Calculated properties

formula & space group & case & functional & result \\
\hline
calcite-type FeBO3 & R-3c & - & hybrid DFT (HSE06) & birefringence at 193 nm on HSE06's bands 0.121; refractive index at 193 nm on HSE06's bands 1.63 \\
ZnAl2GeN4 & Pmn21 & start: r²SCAN, carriers: holes & G₀W₀@r²SCAN, with spin-orbit coupling where it matters, averaged at 300 K, over all directions & mean hole mass by G0W0 1.92 mₑ \\